[PBEsol] CsCl-type RuSi: heat of formation = -0.69 eV/atom; vs experiment: RuSi (phase not stated): formation enthalpy -67 kJ/mol (298 K)
[MACE-MPA-0 (machine-learned potential)] ReMoO6 in P4/mmm, +1% uniaxial strain along [100]: strain-induced change in total energy = 2.194 meV per atom, uniaxial stress σ (positive in tension) = 4.971 GPa